Calculated properties

Q: What does derived from G0W0 from r2SCAN (with r2SCAN's spin-orbit coupling added) give for 1T-ZrS2 (space group P-3m1)?
A: The calculated absolute deviation of the G0W0 bandgap with spin-orbit coupling from 0.8 eV is 1.36 eV.